compound; symmetry; system; theory; remark; result
hexagonal GaN; -; defect pair of an interstitial Li atom and a Zn substitutional on Ga, charge 0, atom: N with 1 Li at 1.93 Å, 3 Ga at 1.93 to 1.95 Å and 1 Zn at 2.11 Å, 1.9 Å from the defect; r2SCAN; -; "Bader charge of N (ground state) -1.65 e; change in the Bader charge of N (from the perfect crystal) -0.04 e"
wurtzite AlN; P63mc; defect pair of a missing Al atom and a Ga substitutional on Al, charge -3, atom: N with 3 Al at 1.78 to 1.80 Å, 2.1 Å from the defect; r2SCAN; -; "Bader charge of N (ground state) -2.34 e; change in the Bader charge of N (from the perfect crystal) 0.07 e"
bare, unpassivated (-111) surface of the monoclinic polymorph of HfO2; -; "N atom (in C6H4N3; bonded to N and C) of reacted benzotriazole (split into C6H4N3 (on Hf) and H (on O)), adsorbate coverage of 0.76 per nm²"; r²SCAN on r²SCAN+rVV10 geometries; other products may be lower; "Bader charge of N (ground state) -0.61 e; Bader charge of N (with the core hole, counting its charge) -0.73 e; adsorbate's gain of Bader electrons with the core hole (which overstates the charge transfer) 0.18"
TiN(100) (clean surface); -; "N atom (in C6H18N3Zr; bonded to 2 C and Zr) of the adsorbed product of the step Zr(NMe2)4 → Zr(NMe2)3* + NMe2*, adsorbate coverage of 0.86 per nm²"; r²SCAN on r²SCAN+rVV10 geometries; "the program warned about the relaxation's electronic state; the product may have lower forms"; Bader charge of N (ground state) -1.31 e